First-principles data

Q: What does optPBE-vdW give for a (100) slab of Pd₄Au₃Sn₂ (C2/m, #12) (8.4 Å thin film)?
A: The calculated bandgap is 0.0 eV.

Q: What does MS1 give for Hf-site Ba (Ba_Hf) (12-fold site) in Hf₅Te₄ (I4/m, #87) (1-in-15 replacement)?
A: The substitution energy E_sub is 3.2 eV.

Q: What does HSE06 hybrid DFT give for Pd₂Al (I4/mmm, #139)?
A: The calculated bandgap is 0.0 eV.

Q: What does MS-PBEl give for a (101)-oriented film of YNi₂Cu₄ (approximately 8 Å thick, indexed in the ordered unit cell, with Au on the outermost Cu sites)?
A: The workfunction is 4.8 eV.

Task: estimate the r2SCAN+rVV10 result for a (010) slab of TiNi₂CuAl₂ (Amm2, #38) (4.2 Å thin film) (remark: doubtful: it includes the strain energy of another functional's geometry).
Answer: γ_surf 1.9 J m-2

Q: What does HSE06 hybrid DFT give for a (001) film of Pb2RuBiO6 (about 8 Å thick (on the ordered crystal's own axes), with Sn for the outermost Pb) (remark: doubtful)?
A: The calculated bandgap is 1.2 eV.

Q: What does r2SCAN+D3(BJ) give for the neutral Ga vacancy (V_Ga) in Ti₃GaC (Cmmm, #65) (30-site supercell)?
A: The electronic density of states near the Fermi level (within about 0.4 eV) is 0.684 states/eV per atom.

Q: What does MS2 give for the neutral Mo vacancy (V_Mo) in Ti₂TaMoSi₄ (Pmm2, #25) (32-site supercell)?
A: The electronic density of states near the Fermi level (within about 0.4 eV) is 0.548 states/eV per atom.